Computed values

r²SCAN on r²SCAN+rVV10 geometries gives a surface W atom (bonded to 10 W, and to Cl and Mo of the adsorbate; 0.1 Å above the adsorbate-free surface's top heavy atom; one of 2 alike) beside reacted MoOCl4 (split into Cl2Mo (on W), O (on W) and 2 × Cl (on W)) on bare W(110) (coverage 0.88 per nm²) (remark: other products may be lower) a Bader charge of W (ground state) of 0.24 e and a Bader charge of W (with the core hole, counting its charge) of -0.34 e.